amorphous SiO2 with 4.1 OH per nm², bis(ethylbenzene)molybdenum adsorbed on a full inhibitor layer of bis(dimethylamino)dimethylsilane (bound by SiMe2(NMe2)2 + H* → SiC4H12N* + C2H7N; 2.1 per nm²), 1.45 nm² cell
functional: transition-state theory on ωB97M-V//r2SCAN+rVV10
remark: not checked against measurements; one patch of a glass that a learned potential made; the slab has a lower form; with estimated vibrations
Arrhenius activation energy of molecular desorption at 250 °C: 0.90 eV
common logarithm of k_des in s⁻¹ for the molecularly adsorbed species leaving intact at 150 °C: 7.8
common logarithm of k_des in s⁻¹ for the molecularly adsorbed species leaving intact at 250 °C: 9.8
common logarithm of k_des in s⁻¹ for the molecularly adsorbed species leaving intact at 350 °C: 11.2

H-terminated Si(100)-(2×1), one H per surface dimer atom, HfCl4 adsorbed, 1.18 nm² periodic slab model
functional: transition-state theory on HSE06-D3(BJ)//r2SCAN+rVV10
remark: not checked against measurements
Arrhenius activation energy of molecular desorption at 250 °C: 0.59 eV
common logarithm of k_des in s⁻¹ for the molecularly adsorbed species leaving intact at 150 °C: 9.2
common logarithm of k_des in s⁻¹ for the molecularly adsorbed species leaving intact at 250 °C: 10.6
common logarithm of k_des in s⁻¹ for the molecularly adsorbed species leaving intact at 350 °C: 11.5
common logarithm of k_des in s⁻¹ for the molecularly adsorbed species leaving intact at 450 °C: 12.1

amorphous TiO2 with 4.1 OH per nm², HfCl4 adsorbed on a full inhibitor layer of aniline (bound by aniline + OH* → C6H6N* + H2O; 2.7 per nm²), less one molecule per cell,, 1.46 nm² cell
functional: transition-state theory on rev-vdW-DF2//r2SCAN+rVV10
remark: not checked against measurements; one patch of a glass that a learned potential made; with estimated vibrations
Arrhenius activation energy of molecular desorption at 250 °C: 2.06 eV
common logarithm of k_des in s⁻¹ for the molecularly adsorbed species leaving intact at 150 °C: -6.7
common logarithm of k_des in s⁻¹ for the molecularly adsorbed species leaving intact at 250 °C: -2.0
common logarithm of k_des in s⁻¹ for the molecularly adsorbed species leaving intact at 350 °C: 1.1

W (110), bare, bis(cyclopentadienyl)dimethylhafnium adsorbed on a full inhibitor layer of aniline (bound by aniline → C6H6N* + ½ H2; 2.0 per nm²), 1.48 nm² periodic slab model
functional: transition-state theory on rev-vdW-DF2//r2SCAN+rVV10
remark: not checked against measurements; with estimated vibrations
Arrhenius activation energy of molecular desorption at 250 °C: 0.71 eV
common logarithm of k_des in s⁻¹ for the molecularly adsorbed species leaving intact at 150 °C: 9.3
common logarithm of k_des in s⁻¹ for the molecularly adsorbed species leaving intact at 250 °C: 10.9
common logarithm of k_des in s⁻¹ for the molecularly adsorbed species leaving intact at 350 °C: 12.0

a-Ta2O5 with a surface OH coverage of 4.7 per nm², MoCl5 adsorbed, 1.27 nm² periodic slab model
functional: transition-state theory on rev-vdW-DF2//r2SCAN+rVV10
remark: not checked against measurements; includes a surface proton's move; one patch of a glass that a learned potential made; the slab has a lower form
Arrhenius activation energy of molecular desorption at 250 °C: 2.16 eV
common logarithm of k_des in s⁻¹ for the molecularly adsorbed species leaving intact at 150 °C: -7.7
common logarithm of k_des in s⁻¹ for the molecularly adsorbed species leaving intact at 250 °C: -2.7
common logarithm of k_des in s⁻¹ for the molecularly adsorbed species leaving intact at 350 °C: 0.6
common logarithm of k_des in s⁻¹ for the molecularly adsorbed species leaving intact at 450 °C: 3.0

a-Al2O3 with a surface OH coverage of 7.2 per nm², GaCl3 adsorbed on a full inhibitor layer of (dimethylamino)trimethylsilane (bound by SiMe3(NMe2) + H* → SiC3H9* + C2H7N; 2.7 per nm²), 1.11 nm² periodic slab model
functional: transition-state theory on HSE06-D3(BJ)//r2SCAN+rVV10
remark: not checked against measurements; one patch of a glass that a learned potential made; the slab has a lower form; with estimated vibrations
Arrhenius activation energy of molecular desorption at 250 °C: 1.40 eV
common logarithm of k_des in s⁻¹ for the molecularly adsorbed species leaving intact at 150 °C: 1.4
common logarithm of k_des in s⁻¹ for the molecularly adsorbed species leaving intact at 250 °C: 4.6
common logarithm of k_des in s⁻¹ for the molecularly adsorbed species leaving intact at 350 °C: 6.7

Ru (0001), bare, MoCl5 adsorbed on a full inhibitor layer of butanethiol (bound by BuSH → C4H9S* + ½ H2; 5.7 per nm²), 1.57 nm² periodic slab model
functional: transition-state theory on rev-vdW-DF2//r2SCAN+rVV10
remark: not checked against measurements; each molecule is taken to wait as the bound ion; the adsorbed precursor is ionized, so this holds only at about one per cell; with estimated vibrations
Arrhenius activation energy of molecular desorption at 400 °C: 1.18 eV
common logarithm of k_des in s⁻¹ for the molecularly adsorbed species leaving intact at 250 °C: 5.4
common logarithm of k_des in s⁻¹ for the molecularly adsorbed species leaving intact at 400 °C: 8.0
common logarithm of k_des in s⁻¹ for the molecularly adsorbed species leaving intact at 550 °C: 9.6

Cu (111), bare, tetrakis(dimethylamido)hafnium adsorbed on a full inhibitor layer of diethyl sulfide (bound by Et2S → C4H9S* + ½ H2; 2.7 per nm²), 1.48 nm² periodic slab model
functional: transition-state theory on optB88-vdW//r2SCAN+rVV10
remark: not checked against measurements; with estimated vibrations
Arrhenius activation energy of molecular desorption at 250 °C: 0.82 eV
common logarithm of k_des in s⁻¹ for the molecularly adsorbed species leaving intact at 150 °C: 9.3
common logarithm of k_des in s⁻¹ for the molecularly adsorbed species leaving intact at 250 °C: 11.2
common logarithm of k_des in s⁻¹ for the molecularly adsorbed species leaving intact at 350 °C: 12.5